r²SCAN, quasi-harmonic to first order run on antiperovskite La3PbC finished: average linear CTE at 300 K (r2SCAN) = 7.4 ×10⁻⁶ K⁻¹, r²SCAN mean coefficient of linear thermal expansion (CLTE) between 300 and 1000 K = 7.7 ×10⁻⁶ K⁻¹, r2SCAN Grüneisen parameter γ at 300 K = 1.00, constant-volume thermal pressure coefficient at 300 K from the r2SCAN functional = 1.40 MPa/K
r²SCAN+U run on ZnFeRhO4 in Imma finished: crystallographic density D_x = 6.29 g/cm3, decomposition energy ΔE_d (compound minus competing phases) = -3 meV/atom
r²SCAN+rVV10 run on inverse spinel magnesium indium oxide in Imma finished: net magnetic moment μ = 0.00 Bohr magnetons per atom
BSE on r²SCAN run on K5ThF9 in Cmc2_1 finished: F K-edge XLD = 0.68 Mb, E_CBM − E_peak for the first F K-edge XANES peak (BSE) = 3.3 eV
DFT-r2SCAN run on Na2ZnIn3 in Cm finished: hyperbolic bandwidth = 0.00 eV, C* = 7, L* = 81.5, red–green coordinate a* = 0.00, b* value = -7, lowest plasma energy E_p over electric-field directions = 3.95 eV
r²SCAN+rVV10 run on BaPt in P6_3/mmc finished: heat of formation = -0.85 eV atom⁻¹
DFT-r2SCAN run on LiBa2Rh in R3m finished: r2SCAN square-wire resistivity ρ (w = 8 nm, T = 300 K, any SOC correction included) = 57.9 micro-ohm cm, electron mean free time in the Drude model at 300 K = 20.8 fs, ρ_ph(77 K) from Ziman's formula (r2SCAN, with any SOC correction) = 12.02 micro-ohm cm, plasma energy ħω_p (r2SCAN) = 2.14 eV, phonon-limited TCR at 300 K (r2SCAN, including any SOC correction) = 0.341 % per K, r2SCAN electrical resistivity anisotropy ratio (max/min, including any SOC correction) = 1.46
Boltzmann equation in the hybrid HSE06 run on VOF in Pmn21 (remark: without scattering by spins) finished: κ_lat anisotropy (most conductive over least conductive direction) at T = 300 K in HSE06 = 1.62, HSE06 lattice thermal conductivity along the least conductive direction at 300 K = 8.96 W/(m·K), mean phonon thermal conductivity at 300 K from Boltzmann transport with the HSE06 hybrid functional = 11.14 W/(m·K)